Formula & Space group & Case & Theory & Remark & Result \\
\hline
triclinic Mn$_{6}$Ga$_{29}$(01$\bar{1}$) surface & P$\bar{1}$ & - & DFT-r2SCAN & on the first side of (01−1), next to Mn & dissociative adsorption barrier of gas-phase CH$_{4}$ (r2SCAN) 0.877 eV; E$_{TS}$ for CH$_{4}$ dissociation in r2SCAN 0.88 eV \\
ScTiGe & I4/mmm & (001) surface & DFT-r2SCAN & on (001), C next to Sc, H to Ge and Sc & dissociative adsorption barrier of gas-phase CH$_{4}$ (r2SCAN) 1.213 eV; r2SCAN activation energy for dissociation of adsorbed CH$_{4}$ 1.36 eV; E$_{TS}$ for CH$_{4}$ dissociation in r2SCAN 1.21 eV \\
tetragonal SrCu$_{4}$Sn$_{2}$(310) surface & I4/mcm & - & DFT-r2SCAN & on (310), C next to Sr, H to Cu and Sr & dissociative adsorption barrier of gas-phase CH$_{4}$ (r2SCAN) 0.948 eV; r2SCAN activation energy for dissociation of adsorbed CH$_{4}$ 1.19 eV; E$_{TS}$ for CH$_{4}$ dissociation in r2SCAN 0.95 eV \\
orthorhombic GdCuZn$_{2}$(001) surface & Pnma & - & DFT-r2SCAN & on (001), C next to Gd, H to Cu and Gd & dissociative adsorption barrier of gas-phase CH$_{4}$ (r2SCAN) 0.706 eV; r2SCAN activation energy for dissociation of adsorbed CH$_{4}$ 0.94 eV; E$_{TS}$ for CH$_{4}$ dissociation in r2SCAN 0.71 eV; r2SCAN dissociative adsorption energy of CH$_{4}$ (adjacent fragments) -0.09 eV \\
trigonal ZrPd$_{2}$P$_{2}$(10$\bar{1}$1) surface & P$\bar{3}$m1 & - & DFT-r2SCAN & on (10−11), C next to Zr, H to P and Zr & dissociative adsorption barrier of gas-phase CH$_{4}$ (r2SCAN) 1.572 eV; r2SCAN activation energy for dissociation of adsorbed CH$_{4}$ 1.68 eV; E$_{TS}$ for CH$_{4}$ dissociation in r2SCAN 1.57 eV; r2SCAN dissociative adsorption energy of CH$_{4}$ (adjacent fragments) 1.45 eV \\
tetragonal Zr$_{2}$CoCuSn$_{2}$(110) surface & I$\bar{4}$2d & - & DFT-r2SCAN & on (110), C next to Co and Zr, H to Co & dissociative adsorption barrier of gas-phase CH$_{4}$ (r2SCAN) 0.074 eV; r2SCAN activation energy for dissociation of adsorbed CH$_{4}$ 0.40 eV; E$_{TS}$ for CH$_{4}$ dissociation in r2SCAN 0.07 eV \\
trigonal Ti$_{8}$O(0001) surface & P$\bar{3}$m1 & - & DFT-r2SCAN & on the Ti side of (0001), next to Ti & dissociative adsorption barrier of gas-phase CH$_{4}$ (r2SCAN) 0.188 eV; E$_{TS}$ for CH$_{4}$ dissociation in r2SCAN 0.19 eV; r2SCAN dissociative adsorption energy of CH$_{4}$ (adjacent fragments) -1.94 eV \\
rhombohedral Sr$_{3}$MoO$_{6}$(12$\bar{3}$2) surface & R$\bar{3}$ & - & DFT-r2SCAN & on (12−32), C next to Sr, H to O and Sr & dissociative adsorption barrier of gas-phase CH$_{4}$ (r2SCAN) 0.31 eV; r2SCAN activation energy for dissociation of adsorbed CH$_{4}$ 0.53 eV; E$_{TS}$ for CH$_{4}$ dissociation in r2SCAN 0.31 eV \\